* La6Sb3As2Te (C2/m), neutral vacant As site, supercell size: 36 atoms: r2SCAN meta-GGA density of states within about 0.4 eV of the Fermi level 0.371 states/eV per atom
* Sc4ZrAg3 (P4/mmm), neutral vacant Ag site (14-fold site), supercell size: 32 atoms: HSE06 hybrid DFT density of states within about 0.4 eV of the Fermi level 0.782 states/eV per atom
* IrSn2 (Fm-3m), Na substituting for Ir, 1 in 8: DFT-LDA density of states within about 0.4 eV of the Fermi level 0.401 states/eV per atom
* Pt2Al3 (P-3m1), In substituting for Pt, with 3.57% indium: HSE06 hybrid DFT density of states within about 0.4 eV of the Fermi level 0.128 states/eV per atom
* La2Ir2RhHg (C2/m): GGA-PBEsol density of states within about 0.4 eV of the Fermi level 0.701 states/eV per atom, highest zone-centre vibration of the computed cell 227.6 cm⁻¹, energy of mixing from La2Rh3Hg and La2Ir3Hg in the R-3m structure -2.047 meV/atom
* HfTiMoNi (P4mm), neutral vacant Ni site, supercell size: 32 atoms: optPBE-vdW density of states within about 0.4 eV of the Fermi level 0.913 states/eV per atom
* Hf4InTe8 (R-3m): optB88-vdW density of states within about 0.4 eV of the Fermi level 0.352 states/eV per atom
* V10Ge7 (P-31m), neutral native Ge interstitial, supercell size: 34 atoms: vdW-DF-cx density of states within about 0.4 eV of the Fermi level 0.850 states/eV per atom
* Ca5Si2Bi (Fmmm): r2SCAN+SOC density of states within about 0.4 eV of the Fermi level 0.297 states/eV per atom
* La6SnP2Se3 (P-1): r2SCAN meta-GGA density of states within about 0.4 eV of the Fermi level 0.359 states/eV per atom
* body-centered cubic vanadium metal: r2SCAN meta-GGA density of states within about 0.4 eV of the Fermi level 1.609 states/eV per atom
* Si3C (P-1): GFN1-xTB (tight binding) density of states within about 0.4 eV of the Fermi level 0.204 states/eV per atom